| Formula | Symmetry | Case | Functional | Remark | Result |
|---|---|---|---|---|---|
| Pt3Ge | P63/mmc | on the lattice of Ni3Ge | DFT-HSE06 | - | calculated band gap 0.0 eV |
| Ag2CdSnSe3Te | Amm2 | - | DFT-PBEsol | - | energy of formation -0.2 eV/atom |
| AuScBrI3 | P1 | - | optB88-vdW | - | volume 40 Å³/atom |
| V | Im-3m | +2.25% uniaxial strain along [111], other dimensions held | rSCAN | - | density of states within about 0.2 eV of the Fermi level 1.705 states/eV per atom; mean Fermi velocity 4.021 10⁵ m/s |
| Ag2HfS2Se | C2/m | - | DFT-r2SCAN | - | calculated smallest direct gap 1.473 eV |
| C12H12S4 | C2/m | at 4.5 GPa | DFT-r2SCAN | - | mean electron mass 1.39 m_e |
| Fe5PtNi2 | I4/mmm | - | HSEsol | - | volume 12 Å³/atom |
| SnSi5C2 | Pmm2 | - | GFN1-xTB (tight binding) | doubtful: it relaxed to a cell whose proportions differ from the given one's by over 8% | density of states within about 0.2 eV of the Fermi level 0.399 states/eV per atom |
| La2Zn5Sn3 | P-4m2 | on the lattice of La2Zn5Ga3 | SOGGA | - | density of states within about 0.2 eV of the Fermi level 0.328 states/eV per atom |
| YNiIn | P-62m | - | DFT-r2SCAN | - | volume 20 Å³/atom |
| BaHfSb2O8 | C2/m | +1.5% biaxial strain in the (001) plane, other dimensions held | DFT-r2SCAN | - | calculated band gap 3.1 eV |
| CuInSn6 | R-3 | -2.4% uniaxial strain along [1-100] | DFT-PBEsol | - | volume 25 Å³/atom |